Computed values

## OH-terminated disordered RuO2 layer on Ru(0001) at 3.8 OH/nm², modelling native ruthenium oxide, MoCl5 adsorbed on a full inhibitor layer of bis(dimethylamino)dimethylsilane (bound by SiMe2(NMe2)2 + H* → SiC4H12N* + C2H7N; 1.9 per nm²), lateral cell area: 1.57 nm²
optB88-vdW//r2SCAN+rVV10 results
remark: not checked against measurements; its electronic state is in doubt; one patch of a glass that a learned potential made; the adsorbed precursor is ionized, so this holds only at about one per cell
ΔE_ads for the molecularly adsorbed state (negative = stable): -1.05 eV

## amorphous SiO2 with 4.1 OH/nm², trimethylaluminium adsorbed on a full inhibitor layer of acetic acid (bound by AcOH + OH* → C2H3O2* + H2O; 3.4 per nm²), lateral cell area: 1.45 nm²
HSE06-D3(BJ)//r2SCAN+rVV10 results
remark: not checked against measurements; one patch of a glass that a learned potential made; the slab has a lower form
ΔE_ads for the molecularly adsorbed state (negative = stable): -1.18 eV

## clean (0001) facet of Ru, RuO4 adsorbed on a full inhibitor layer of pivalic acid (bound by tBuCOOH → C5H9O2* + ½ H2; 3.8 per nm²), lateral cell area: 1.57 nm²
r2SCAN+rVV10 results
remark: not checked against measurements; the inhibitors move aside, over an unknown barrier
ΔE_ads for the molecularly adsorbed state (negative = stable): -4.79 eV

## clean TiN(100), (1-ethyl-1,4-cyclohexadiene)(ethylbenzene)ruthenium adsorbed on a full inhibitor layer of ethanol (bound by EtOH → C2H5O* + ½ H2; 6.7 per nm²), lateral cell area: 1.78 nm²
r2SCAN+rVV10 results
remark: not checked against measurements; its electronic state is in doubt
ΔE_ads for the molecularly adsorbed state (negative = stable): -0.63 eV

## non-crystalline Si3N4 with 4.3 surface NH2 and 4.3 surface NH per square nanometer, MoCl5 adsorbed on a full inhibitor layer of octylphosphonic acid (bound by OctPO3H2 + NH2* → PC8H18O3* + NH3; 4.3 per nm²), lateral cell area: 1.16 nm²
HSE06-D3(BJ)//r2SCAN+rVV10 results
remark: not checked against measurements; one patch of a glass that a learned potential made; the slab has a lower form
ΔE_ads for the molecularly adsorbed state (negative = stable): -0.60 eV

## clean (110) facet of W, bis(ethylcyclopentadienyl)ruthenium adsorbed on a full inhibitor layer of bis(dimethylamino)dimethylsilane (bound by SiMe2(NMe2)2 → SiC4H12N* + C2H6N*; 1.3 per nm²), less one molecule per cell,, lateral cell area: 1.48 nm²
r2SCAN+rVV10 results
remark: not checked against measurements
ΔE_ads for the molecularly adsorbed state (negative = stable): -3.27 eV

## clean (110) facet of Mo, H2 adsorbed on a full inhibitor layer of acetylacetone (enol) (bound by Hacac → C5H7O2* + ½ H2; 3.3 per nm²), lateral cell area: 1.54 nm²
RPBE//r2SCAN+rVV10 results
remark: r2SCAN+rVV10 missed its lab check on layers' densities and losses
ΔE_ads for the molecularly adsorbed state (negative = stable): 0.04 eV

## hydroxylated m-ZrO2(-111), bridging OH coverage 4.5 nm⁻², bis(ethylcyclopentadienyl)ruthenium adsorbed on a full inhibitor layer of (dimethylamino)trimethylsilane (bound by SiMe3(NMe2) + H* → SiC3H9* + C2H7N; 3.0 per nm²), less one molecule per cell,, lateral cell area: 1.33 nm²
ωB97M-V//r2SCAN+rVV10 results
remark: not checked against measurements
ΔE_ads for the molecularly adsorbed state (negative = stable): -1.27 eV

## amorphous HfO2 with 6.7 OH/nm², HfI4 adsorbed on a full inhibitor layer of butylphosphonic acid (bound by BuPO3H2 + OH* → PC4H10O3* + H2O; 3.3 per nm²), less one molecule per cell,, lateral cell area: 1.19 nm²
optB88-vdW//r2SCAN+rVV10 results
remark: not checked against measurements; one patch of a glass that a learned potential made
ΔE_ads for the molecularly adsorbed state (negative = stable): -1.55 eV

## clean (111) facet of Cu, isopropanol adsorbed, lateral cell area: 0.88 nm²
rev-vdW-DF2//r2SCAN+rVV10 results
remark: this method missed its lab check on desorption
ΔE_ads for the molecularly adsorbed state (negative = stable): -0.52 eV

## clean (0001) facet of Co, HfCl4 adsorbed on a full inhibitor layer of butanethiol (bound by BuSH → C4H9S* + ½ H2; 6.1 per nm²), lateral cell area: 1.47 nm²
r2SCAN+rVV10 results
remark: not checked against measurements
ΔE_ads for the molecularly adsorbed state (negative = stable): -0.31 eV

## amorphous TiO2 with 4.1 OH/nm², tetrakis(dimethylamido)titanium adsorbed on a full inhibitor layer of bis(dimethylamino)dimethylsilane (bound by SiMe2(NMe2)2 + H* → SiC4H12N* + C2H7N; 2.0 per nm²), less one molecule per cell,, lateral cell area: 1.46 nm²
rev-vdW-DF2//r2SCAN+rVV10 results
remark: not checked against measurements; one patch of a glass that a learned potential made
ΔE_ads for the molecularly adsorbed state (negative = stable): -1.23 eV

## amorphous Al2O3 with 7.2 OH/nm², MoCl5 adsorbed on a full inhibitor layer of butyl(dimethylamino)dimethylsilane (bound by SiMe2(nBu)(NMe2) + H* → SiC6H15* + C2H7N; 2.7 per nm²), lateral cell area: 1.11 nm²
rev-vdW-DF2//r2SCAN+rVV10 results
remark: not checked against measurements; one patch of a glass that a learned potential made; the slab has a lower form
ΔE_ads for the molecularly adsorbed state (negative = stable): -0.57 eV